Simulation summary

crystal & symmetry & case & method & remark & result & experiment \\
\hline
3R-moly disulfide & No. 160 & two-dimensional crystal, N = 3 layers & LDA & - & energy of cleavage 0.4 J/m² & - \\
(110) α-HAlO$_2$ surface & - & 6.9 Å thick layer & GGA-PBE & - & height difference between the highest and lowest nuclei in the film 7.543 Å; minimum distance between any two atoms 0.979 Å & - \\
Mn2InB2 & Cmmm & (100) surface, 7.2 Å film & GGA-PBEsol & doubtful & average nearest-neighbour interatomic distance 2.042 Å; height difference between the highest and lowest nuclei in the film 6.110 Å; minimum distance between any two atoms 1.724 Å & - \\
(110) CrFeNiCu surface & No. 99 & 3.4 Å thick layer & GGA-PBEsol & - & N(E) within ~0.2 eV of E$_F$ 1.133 states/eV per atom; spin polarization near E$_F$ -45.23 %; largest on-site spin moment 2.795 μB & - \\
rock salt yttrium(III) nitride & No. 225 & titanium at the yttrium position, site fraction 1/16 & PET-OMAD-S+D3(BJ) (machine-learned potential) & - & substitutional energy 0.8 eV & - \\
CSi2N4 & P21/m & (010) surface, 5.5 Å film & GGA-PBEsol & - & CBM depth below vacuum 3.7 eV & - \\
K$_4$PtPd & No. 166 & - & GGA-PBEsol & - & V/N 36 Å³/atom & - \\
(10-10)-oriented CsI$_{2}$In surface & P-3m1 & film 4.5 angstroms in thickness & r²SCAN & - & computed direct band gap 2.529 eV & - \\
L12 PdCu3 & Pm-3m & (111) surface, 10.6 Å film & GGA-PBEsol & - & computed band gap 0.0 eV & bulk PdCu3 (Fm-3m): band gap 0 eV (a metal, no gap) \\
Ca$_3$CdO$_4$ & No. 65 & chlorine at the oxygen position (next to 5 Ca and 1 Cd), site fraction 1/16 & MS2 & doubtful: it includes the strain energy of another functional's geometry & substitutional energy 3.9 eV & - \\
boron nitride (BN) & No. 216 & (110) surface, 11.5 Å thick layer & HSE06@PBE & - & ionization potential (IP) 7.6 eV & - \\
Mg3Zr3Tl2 & Amm2 & - & GGA-PBE & - & N(E) within ~0.4 eV of E$_F$ 0.717 states/eV per atom & - \\